Calculated properties

According to HISS, trigonal Cu3AlNi2 [P3m1, no. 156] has a calculated band gap of 0.0 eV.
According to DD-RSH-CAM, monoclinic In2SeS [P2/m, no. 10] has a calculated band gap of 1.7 eV.